Computed values

Measurements on HfN (Fm-3m) find a bulk modulus of 306 GPa (rock salt). PET-OMat-S (machine-learned potential) predicts that rock-salt HfN has a bulk elastic modulus of 255 GPa. PET-MAD-S 1.6 (machine-learned potential) predicts that Na4HF3 (Pm-3m) has a bulk elastic modulus of 42 GPa. PET-OMat-S (machine-learned potential) predicts that Be2Zn4Te2SSe3 (Cm) has a bulk elastic modulus of 55 GPa. PET-OMat-S (machine-learned potential) predicts that TlVO3 (R-3) has a bulk elastic modulus of 9 GPa. PET-OMat-S (machine-learned potential) predicts that Hf3W3C5 (Cm) has a bulk elastic modulus of 230 GPa. PET-OMAD-S (machine-learned potential) predicts that Ba4Zn2Bi3Sb (Cm) has a bulk elastic modulus of 29 GPa. PET-OMat-S (machine-learned potential) gives TaAsP (C2/m) a bulk elastic modulus of 129 GPa. MACE-MPA-0+D3(BJ) (machine-learned potential) gives In2SeS (R3m) a bulk elastic modulus of 27 GPa.